RPBE gives the (001) surface of CeRh2GeSi (space group I4mm) a ΔE_O (RPBE) of -1.74 eV, a ΔE_N (RPBE) of -1.36 eV and a difference in energy of adsorption (N minus O) at the GGA-RPBE level of 0.38 eV.

the study of a defect (r²SCAN+rVV10, against HSE06's band edges) predicts that lithium substituting for indium (Li_{In}) in cubic indium arsenide (space group F-43m) has an energy of formation of the defect with the Fermi energy at the gap centre, in the growth limit that favours it of 1.70 eV.

r2SCAN predicts that YRe2 (space group P63/mmc) has a modulus of rigidity (G) of 53 GPa and an E of 147 GPa.

r2SCAN predicts that tetragonal Fe2YB2 (space group I4/mmm) (remark: the magnetic order is undecided) has a maximum on-site magnetic moment of 1.69 μ_B, a saturation magnetic polarisation J_s of 0.57 T, a modulus of the electron spin polarization P(E_F) of 8 % and an energy of the lowest non-ferromagnetic order relative to the ferromagnetic state of 0.0 meV per magnetic atom.